Calculated properties

Task: estimate the r²SCAN result for cleavage on the (110) plane of ZrN [No. 225] (interlayer spacing 1.62 Å at the cut, mixed Zr/N termination on both faces) (remark: r2SCAN probably overstates the clean faces' magnetism).
Answer: traction at a rigid opening displacement of 1.4 Å 22.1 GPa, traction at a rigid opening displacement of 1.9 Å 10.2 GPa, traction at a rigid opening displacement of 2.6 Å 4.17 GPa and traction at a rigid opening displacement of 3.6 Å 1.59 GPa